Calculated properties

SrPd₂SiAs [I4mm, No. 107] by SevenNet-0 (machine-learned potential) -> elastic constant C44 28.81 GPa, Poisson's ratio (Hill average) 0.369, longitudinal speed of sound in a polycrystal 4.386 km/s, transverse speed of sound in a polycrystal 1.997 km/s, elastic Debye temperature 249.1 K